DFT results

At the transition-state theory on rev-vdW-DF2//r2SCAN+rVV10 level, bis(ethylcyclopentadienyl)ruthenium adsorbed on a full inhibitor layer of 1-octanethiol (bound by OctSH → C8H17S* + ½ H2; 5.7 per nm²) on bare Ru(0001) (1.57 nm² cell, gas at 10 Pa) (remark: not checked against measurements; with estimated vibrations) shows a log10 of the equilibrium site occupancy (fraction of sites) by the intact molecule at 250 °C, neglecting reactions of -11.6.

According to ωB97M-V//r2SCAN+rVV10, the reaction O-[C8H11O2Si]* + HfCp(NMe2)3 → O-Hf(C5H5)(NMe2)2* + [C8H11O2Si]NMe2* (HfCp(NMe2)3 = (cyclopentadienyl)tris(dimethylamido)hafnium) at a full inhibitor layer of trimethoxy(phenyl)silane (bound by SiPh(OMe)3 + H* → SiC8H11O2* + CH4O; 2.5 per nm²), less one molecule per cell, on non-crystalline HfO₂ with 6.7 surface OH groups per square nanometer (1.19 nm² surface unit cell) (remark: not checked against measurements; a spectator ligand has slipped on or left its metal; one patch of a glass that a learned potential made; other bonds change too; the reference layer relaxed to a lower form) has a reaction energy with the products still adsorbed, referenced to the separated reactants of 0.59 eV.

At the transition-state theory on r2SCAN+rVV10 level, the reaction Ru(tmm)(CO)3 → Ru(tmm)(CO)2* + CO* (Ru(tmm)(CO)3 = tricarbonyl(trimethylenemethane)ruthenium) at a full inhibitor layer of pyridine (bound by pyridine → C5H4N* + ½ H2; 4.7 per nm²) on bare Cu(111) (1.48 nm² cell, gas at 10 Pa) (remark: not checked against measurements; a higher saddle may lie on the way; a surface atom is drawn up, over an unknown barrier; an unconfirmed saddle; with estimated vibrations) shows a log10(A / s⁻¹) for the reaction from the adsorbed state at 250 °C of 12.6, a log10 of the forward rate constant from the adsorbed state (s⁻¹) at 250 °C of -14.0, a log10 of the rate constant of the reverse reaction in s⁻¹ at 250 °C of 6.7 and a log₁₀ of the forward reaction rate per surface site (s⁻¹) at 250 °C, back reaction ignored of -23.6.

According to optB88-vdW//r2SCAN+rVV10, the reaction [C6H6N]* + SiH3(NSi2H6) → NSi2H6* + [C6H6N]SiH3 at a full inhibitor layer of aniline (bound by aniline → C6H6N* + ½ H2; 4.5 per nm²) on clean TiN (100) facet (1.78 nm² surface unit cell) (remark: not checked against measurements; a higher saddle may lie on the way; other bonds change too; the top may be a constrained point on the way into the layer) has an apparent activation energy relative to the separated reactants of 2.54 eV.

At the transition-state theory on ωB97M-V//r2SCAN+rVV10 level, (cyclopentadienyl)tris(dimethylamido)hafnium adsorbed on OH-terminated α-cristobalite SiO₂(101) (single silanols, 4.9 OH/nm²) (1.63 nm² slab cell, gas phase at 10 Pa) (remark: not checked against measurements) shows a log10 of the equilibrium site occupancy (fraction of sites) by the intact molecule at 250 °C, neglecting reactions of -5.7.

According to transition-state theory on rev-vdW-DF2//r2SCAN+rVV10, tris(methylcyclopentadienyl)yttrium adsorbed on a full inhibitor layer of (dimethylamino)trimethylsilane (bound by SiMe3(NMe2) → SiC5H14N* + ½ H2; 2.0 per nm²), less one molecule per cell, on W (110), bare (1.48 nm² surface unit cell) (remark: not checked against measurements; with estimated vibrations) has an Arrhenius E_a for molecular desorption at 250 °C of 2.40 eV, a log10 of the molecular desorption rate constant in s⁻¹ at 150 °C of -8.8, a log10 of the molecular desorption rate constant in s⁻¹ at 250 °C of -3.3 and a log10 of the molecular desorption rate constant in s⁻¹ at 350 °C of 0.4.